First-principles data

## Cu2InO4 in I41/a
r2SCAN meta-GGA results
shear modulus G: 69.1 GPa
tensile modulus: 183 GPa
Poisson coefficient: 0.33
crystallographic density D_x: 7.04 g/cm3
bulk modulus (K): 175 GPa
A_U: 0.39

## orthorhombic Ca4N2Se in Cmcm
r2SCAN meta-GGA results
shear modulus G: 39.4 GPa
tensile modulus: 99.1 GPa
Poisson coefficient: 0.26
crystallographic density D_x: 3.22 g/cm3
bulk modulus (K): 67.7 GPa
A_U: 0.21

## InSiP3 in Pnma
r2SCAN meta-GGA results
shear modulus G: 46.9 GPa
tensile modulus: 117 GPa
Poisson coefficient: 0.24
crystallographic density D_x: 3.82 g/cm3
bulk modulus (K): 73.5 GPa
A_U: 0.31

## Co4AgAl5 in P4/mmm
r2SCAN meta-GGA results
shear modulus G: 97.0 GPa
tensile modulus: 241 GPa
Poisson coefficient: 0.24
crystallographic density D_x: 6.43 g/cm3
bulk modulus (K): 155 GPa
A_U: 0.35

## orthorhombic BaCa2MgSe4 in Cmcm
r²SCAN+rVV10 results
shear modulus G: 21.8 GPa
tensile modulus: 56.6 GPa
Poisson coefficient: 0.30
crystallographic density D_x: 4.16 g/cm3
bulk modulus (K): 45.9 GPa
A_U: 1.8

## orthorhombic AgMg3Pd in Cmcm
r2SCAN meta-GGA results
shear modulus G: 28.6 GPa
tensile modulus: 75.2 GPa
Poisson coefficient: 0.31
crystallographic density D_x: 5.34 g/cm3
bulk modulus (K): 64.2 GPa
A_U: 4.4

## orthorhombic AsCu2SSe2 in Cmc2_1
r2SCAN meta-GGA results
shear modulus G: 13.7 GPa
tensile modulus: 37.8 GPa
Poisson coefficient: 0.38
crystallographic density D_x: 4.92 g/cm3
bulk modulus (K): 50.1 GPa
A_U: 2.5

## orthorhombic Ga4ScZn in Immm
r2SCAN meta-GGA results
shear modulus G: 36.8 GPa
tensile modulus: 95.8 GPa
Poisson coefficient: 0.30
crystallographic density D_x: 6.36 g/cm3
bulk modulus (K): 79.9 GPa
A_U: 0.14

## sanguite (potassium trichlorocuprate(II))
r2SCAN meta-GGA results
shear modulus G: 9.9 GPa
tensile modulus: 25.0 GPa
Poisson coefficient: 0.26
crystallographic density D_x: 2.86 g/cm3
bulk modulus (K): 16.4 GPa
A_U: 0.89
expt.: density = 2.86 g/cm³ (monoclinic)

## Sr2HfZrAs4 in P2/m
r2SCAN meta-GGA results
shear modulus G: 49.3 GPa
tensile modulus: 121 GPa
Poisson coefficient: 0.23
crystallographic density D_x: 6.23 g/cm3
bulk modulus (K): 73.6 GPa
A_U: 0.74

## CaMn2(P2O7)2 in P1
r²SCAN+U results
shear modulus G: 30.3 GPa
tensile modulus: 76.1 GPa
Poisson coefficient: 0.26
crystallographic density D_x: 3.04 g/cm3
bulk modulus (K): 40.0 GPa
A_U: 2.2

## orthorhombic Mg2PdZn in Cmcm
r2SCAN meta-GGA results
shear modulus G: 33.8 GPa
tensile modulus: 88.3 GPa
Poisson coefficient: 0.31
crystallographic density D_x: 5.37 g/cm3
bulk modulus (K): 75.3 GPa
A_U: 0.21